tetragonal lanthanum oxychloride, (100) in-plane biaxial strain of +4.5%; LAK; energy relative to the unstrained cell: 27.89 meV/atom; mean in-plane stress, positive in tension: 4.686 GPa
AlGaIn2S6 in P-6m2, no. 187; PET-OMAD-S (machine-learned potential); volume: 21 Å³/atom